First-principles data

reaction [Zr(C2H3O2)(OH)3(H2O)2](aq) ⇌ [Zr(C2H3O2)(OH)4(H2O)]⁻(aq) + H⁺(aq), ligand, in any protonation state: acetate by ωB97M-V/SMD//B3LYP-D4 with 12 explicit outer waters (remark: this method missed its lab check; the method's mean absolute error on like measurements is 1.6 log units) -> acid dissociation exponent at 25 °C 7.2, Δ_rG⦵(25 °C) 41.2 kJ/mol
dissociation of aqueous C7H7N2⁺ into H⁺ and C7H6N2, ligand, in any protonation state: benzimidazole by ωB97M-V/C-PCM//B3LYP-D4 with no outer waters and a literature proton hydration energy (remark: the same calculation in ωB97M-V/SMD missed its lab check) -> acid dissociation exponent at 25 °C 2.3
the aqueous equilibrium C2H4N3⁺ ⇌ C2H3N3 + H⁺, ligand, in any protonation state: 1,2,3-triazole by ωB97M-V/SMD//B3LYP-D4 with 12 explicit outer waters plus a DLPNO-CCSD(T) correction found without them (remark: the method's mean absolute error on like measurements is 1.0 log units) -> acid dissociation exponent at 25 °C -0.1
the aqueous equilibrium [Zn(C6H4O2)(H2O)4] ⇌ [Zn(C6H4O2)(OH)(H2O)]⁻ + 2 H2O + H⁺, ligand, in any protonation state: catecholate by r2SCAN-D4/SMD//B3LYP-D4 with 12 explicit outer waters (remark: the same calculation in ωB97M-V/SMD missed its lab check; the method's mean absolute error on like measurements is 2.6 log units) -> acid dissociation exponent at 25 °C 6.3
ionization equilibrium [Co(C4H5O6)(H2O)4]⁺ ⇌ H⁺ + [Co(C4H4O6)(H2O)3] + H2O in aqueous media, ligand, in any protonation state: L-tartrate by ωB97M-V/SMD//B3LYP-D4 with no outer waters and a literature proton hydration energy (remark: this method missed its lab check; the method's mean absolute error on like measurements is 4.1 log units) -> acid dissociation exponent at 25 °C -2.2, Δ_rG⦵(25 °C) -12.5 kJ/mol
the aqueous equilibrium [FeF3(H2O)3]⁻ ⇌ [FeF3(OH)(H2O)2]²⁻ + H⁺ by ωB97M-V/SMD//B3LYP-D4 with 12 explicit outer waters (remark: this method missed its lab check; the method's mean absolute error on like measurements is 1.6 log units) -> acid dissociation exponent at 25 °C 14.4, Δ_rG⦵(25 °C) 82.2 kJ/mol
ionization equilibrium [WO2(C2H4NO2)(OH)2]⁻ ⇌ H⁺ + [WO3(C2H4NO2)(OH)]²⁻ in water, ligand, in any protonation state: glycinate by PBE0-D3(BJ)/SMD//B3LYP-D4 with 12 explicit outer waters (remark: the same calculation in ωB97M-V/SMD missed its lab check; the method's mean absolute error on like measurements is 2.2 log units) -> acid dissociation exponent at 25 °C 7.1
reaction [HfF3(OH)(H2O)2](aq) ⇌ [HfF3(OH)2(H2O)]⁻(aq) + H⁺(aq) by ωB97M-V/SMD//B3LYP-D4 with 12 explicit outer waters (remark: this method missed its lab check; the method's mean absolute error on like measurements is 1.6 log units) -> acid dissociation exponent at 25 °C 6.8, Δ_rG⦵(25 °C) 39.1 kJ/mol
the aqueous equilibrium [Co(NH3)4(H2O)2]³⁺ ⇌ [Co(NH3)4(OH)(H2O)]²⁺ + H⁺ by DLPNO-CCSD(T)/CBS//B3LYP-D4 plus ωB97M-V/SMD solvation with no outer waters and a literature proton hydration energy (remark: the same calculation in ωB97M-V/SMD missed its lab check; the method's mean absolute error on like measurements is 4.4 log units) -> acid dissociation exponent at 25 °C 0.4
the aqueous equilibrium [VOF2(H2O)3]⁺ ⇌ [VOF2(OH)(H2O)2] + H⁺ by ωB97M-V/SMD//B3LYP-D4 with no outer waters and a literature proton hydration energy (remark: this method missed its lab check; the method's mean absolute error on like measurements is 4.1 log units) -> acid dissociation exponent at 25 °C -11.6, Δ_rG⦵(25 °C) -66.1 kJ/mol
loss of H⁺ and H2O from the neutral complex [Sb(C4H4O6)(OH)(H2O)] to form [Sb(C4H3O6)(OH)]⁻ in water, ligand, in any protonation state: L-tartrate by LC-ωPBE-D3(BJ)/SMD//B3LYP-D4 with no outer waters and a literature proton hydration energy (remark: the same calculation in ωB97M-V/SMD missed its lab check; the method's mean absolute error on like measurements is 4.1 log units) -> acid dissociation exponent at 25 °C 3.9
the aqueous equilibrium [Ga(C2O4)(H2O)4]⁺ ⇌ [Ga(C2O4)(OH)(H2O)3] + H⁺, ligand, in any protonation state: oxalate by ωB97M-V/SMD//B3LYP-D4 with 12 explicit outer waters plus a DLPNO-CCSD(T) correction found without them (remark: the same calculation in ωB97M-V/SMD missed its lab check; the method's mean absolute error on like measurements is 1.9 log units) -> acid dissociation exponent at 25 °C 4.6
loss of H⁺ and H2O from the neutral complex [Si(C2HO4)(OH)3(H2O)] to form [Si(C2O4)(OH)3]⁻ in water, ligand, in any protonation state: oxalate by PBE0-D3(BJ)/SMD//B3LYP-D4 with 12 explicit outer waters (remark: the same calculation in ωB97M-V/SMD missed its lab check; the method's mean absolute error on like measurements is 2.2 log units) -> acid dissociation exponent at 25 °C -3.1
reaction [Hf(C6H4O2)(OH)2(H2O)2](aq) ⇌ [Hf(C6H4O2)(OH)3(H2O)]⁻(aq) + H⁺(aq), ligand, in any protonation state: catecholate by ωB97M-V/SMD//B3LYP-D4 with no outer waters and a literature proton hydration energy (remark: this method missed its lab check; the method's mean absolute error on like measurements is 4.1 log units) -> acid dissociation exponent at 25 °C 3.8, Δ_rG⦵(25 °C) 21.6 kJ/mol
reaction [Pd(OH)4(H2O)2](aq) ⇌ [Pd(OH)5(H2O)]⁻(aq) + H⁺(aq) by PBE0-D3(BJ)/SMD//B3LYP-D4 with no outer waters and a literature proton hydration energy (remark: the same calculation in ωB97M-V/SMD missed its lab check; the method's mean absolute error on like measurements is 4.1 log units) -> acid dissociation exponent at 25 °C 7.3
proton dissociation step [HfF(OH)(H2O)5]^2+ <=> [HfF(OH)2(H2O)4]^+ + H^+ in water by r2SCAN-D4/SMD//B3LYP-D4 with 12 explicit outer waters (remark: the same calculation in ωB97M-V/SMD missed its lab check; the method's mean absolute error on like measurements is 2.6 log units) -> acid dissociation exponent at 25 °C 2.1
formation of neutral [WO2(OH)2(H2O)2] and H⁺ from the [WO2(OH)(H2O)3]⁺ cation in water by PBE0-D3(BJ)/SMD//B3LYP-D4 with 12 explicit outer waters (remark: the same calculation in ωB97M-V/SMD missed its lab check; the method's mean absolute error on like measurements is 2.2 log units) -> acid dissociation exponent at 25 °C 1.1
reaction [Sb(C2O4)(OH)(H2O)](aq) ⇌ [Sb(C2O4)(OH)2]⁻(aq) + H⁺(aq), ligand, in any protonation state: oxalate by ωB97M-V/SMD//B3LYP-D4 with 12 explicit outer waters (remark: this method missed its lab check; the method's mean absolute error on like measurements is 1.6 log units) -> acid dissociation exponent at 25 °C 2.9, Δ_rG⦵(25 °C) 16.7 kJ/mol
proton dissociation step [FeF(H2O)5]^2+ <=> [FeF(OH)(H2O)4]^+ + H^+ in water by PBE0-D3(BJ)/SMD//B3LYP-D4 with 12 explicit outer waters (remark: the same calculation in ωB97M-V/SMD missed its lab check; the method's mean absolute error on like measurements is 2.2 log units) -> acid dissociation exponent at 25 °C 0.9
the aqueous equilibrium [TiO(C3H2O4)(H2O)3] ⇌ [Ti(C3H2O4)(OH)3(H2O)]⁻ + H⁺, ligand, in any protonation state: malonate by PBE0-D3(BJ)/SMD//B3LYP-D4 with no outer waters and a literature proton hydration energy (remark: the same calculation in ωB97M-V/SMD missed its lab check; the method's mean absolute error on like measurements is 4.1 log units) -> acid dissociation exponent at 25 °C 2.1
proton dissociation step [La(OH)(H2O)7]^2+ <=> [La(OH)2(H2O)6]^+ + H^+ in water by PBE0-D3(BJ)/SMD//B3LYP-D4 with 12 explicit outer waters (remark: the same calculation in ωB97M-V/SMD missed its lab check; the method's mean absolute error on like measurements is 2.2 log units) -> acid dissociation exponent at 25 °C 8.3
loss of H⁺ and H2O from the neutral complex [MoO2(C2H3O2)(OH)(H2O)2] to form [MoO3(C2H3O2)(H2O)]⁻ in water, ligand, in any protonation state: acetate by PBE0-D3(BJ)/SMD//B3LYP-D4 with 12 explicit outer waters (remark: the same calculation in ωB97M-V/SMD missed its lab check; the method's mean absolute error on like measurements is 2.2 log units) -> acid dissociation exponent at 25 °C 2.9
the aqueous equilibrium [Si(C2O4)2(H2O)2] ⇌ [Si(C2O4)2(OH)(H2O)]⁻ + H⁺, ligand, in any protonation state: oxalate by LC-ωPBE-D3(BJ)/SMD//B3LYP-D4 with no outer waters and a literature proton hydration energy (remark: the same calculation in ωB97M-V/SMD missed its lab check; the method's mean absolute error on like measurements is 4.1 log units) -> acid dissociation exponent at 25 °C -8.0
ionization equilibrium [Ni(C2H7O7P2)(H2O)5]⁺ ⇌ H⁺ + [Ni(C2H6O7P2)(H2O)4] + H2O in aqueous media, ligand, in any protonation state: 1-hydroxyethane-1,1-diphosphonate by ωB97M-V/C-PCM//B3LYP-D4 with no outer waters and a literature proton hydration energy (remark: the same calculation in ωB97M-V/SMD missed its lab check) -> acid dissociation exponent at 25 °C -7.9
dissociation of [Fe(C2HO4)(H2O)5]²⁺ into [Fe(C2O4)(H2O)4]⁺, H2O and H⁺ in water, ligand, in any protonation state: oxalate by LC-ωPBE-D3(BJ)/SMD//B3LYP-D4 with no outer waters and a literature proton hydration energy (remark: the same calculation in ωB97M-V/SMD missed its lab check; the method's mean absolute error on like measurements is 4.1 log units) -> acid dissociation exponent at 25 °C -9.9
the aqueous equilibrium [Fe(C2H3N3)(H2O)5]³⁺ ⇌ [Fe(C2H3N3)(OH)(H2O)4]²⁺ + H⁺, ligand, in any protonation state: 1,2,4-triazole by ωB97M-V/SMD//B3LYP-D4 with no outer waters and a literature proton hydration energy (remark: this method missed its lab check; the method's mean absolute error on like measurements is 4.1 log units) -> acid dissociation exponent at 25 °C -8.3, Δ_rG⦵(25 °C) -47.6 kJ/mol
the aqueous equilibrium [WO(OH)2(H2O)3]²⁺ ⇌ [WO2(OH)(H2O)3]⁺ + H⁺ by r2SCAN-D4/SMD//B3LYP-D4 with no outer waters and a literature proton hydration energy (remark: the same calculation in ωB97M-V/SMD missed its lab check; the method's mean absolute error on like measurements is 4.0 log units) -> acid dissociation exponent at 25 °C -12.8
reaction [Hf(C2H3O2)(OH)3(H2O)2](aq) ⇌ [Hf(C2H3O2)(OH)4(H2O)]⁻(aq) + H⁺(aq), ligand, in any protonation state: acetate by ωB97M-V/SMD//B3LYP-D4 with no outer waters and a literature proton hydration energy (remark: this method missed its lab check; the method's mean absolute error on like measurements is 4.1 log units) -> acid dissociation exponent at 25 °C 6.1, Δ_rG⦵(25 °C) 34.8 kJ/mol
the aqueous equilibrium [Sb(OH)(H2O)4]²⁺ ⇌ [Sb(OH)2(H2O)2]⁺ + H2O + H⁺ by PBE0-D3(BJ)/SMD//B3LYP-D4 with no outer waters and a literature proton hydration energy (remark: the same calculation in ωB97M-V/SMD missed its lab check; the method's mean absolute error on like measurements is 4.1 log units) -> acid dissociation exponent at 25 °C -7.3
ionization equilibrium [CrCl4(H2O)2]⁻ ⇌ H⁺ + [CrCl4(OH)(H2O)]²⁻ in water by ωB97M-V/SMD//B3LYP-D4 with 12 explicit outer waters (remark: this method missed its lab check; the method's mean absolute error on like measurements is 1.6 log units) -> acid dissociation exponent at 25 °C 9.2, Δ_rG⦵(25 °C) 52.6 kJ/mol
ionization equilibrium [Ga(OH)2(H2O)4]⁺ ⇌ H⁺ + [Ga(OH)3(H2O)2] + H2O in aqueous media by r2SCAN-D4/SMD//B3LYP-D4 with no outer waters and a literature proton hydration energy (remark: the same calculation in ωB97M-V/SMD missed its lab check; the method's mean absolute error on like measurements is 4.0 log units) -> acid dissociation exponent at 25 °C 1.6
deprotonation of aqueous [Ga(C2H8N2)(H2O)4]³⁺ to give [Ga(C2H8N2)(OH)(H2O)3]²⁺ and H⁺, ligand, in any protonation state: ethylenediamine by LC-ωPBE-D3(BJ)/SMD//B3LYP-D4 with no outer waters and a literature proton hydration energy (remark: the same calculation in ωB97M-V/SMD missed its lab check; the method's mean absolute error on like measurements is 4.1 log units) -> acid dissociation exponent at 25 °C -0.4